Simulation summary

At the DFT-r2SCAN level, a Ga atom (bonded to 4 O; 3.59 Å from the defect) at interstitial H (charge +1; as a hydroxyl; nearest metals Zn at 2.4 Å, In at 2.4 Å, In at 2.7 Å, In at 2.8 Å and In at 3.0 Å) in amorphous In-Ga-Zn oxide (In:Ga:Zn = 4:2:3) (remark: such values missed their lab check; a learned potential made the glass) shows a ⁷¹Ga quadrupolar coupling constant C_Q of -9.3 MHz and an EFG tensor asymmetry of 0.56.